Calculated properties

hafnium vanadium silicide Hf₃V₂Si₃ (P6₃/mcm), (11-22) slab by DFT (r2SCAN) => work function 3.97 eV
cobalt digermanide (I4/mcm), (100) slab by DFT (r2SCAN) => work function 4.70 eV
HfGa₂Al intermetallic (I4/mmm), (101) slab by DFT (r2SCAN) => work function 4.34 eV
Li2Rh3Sn (P-3m1), (02-21) surface by r2SCAN+rVV10 => work function 4.01 eV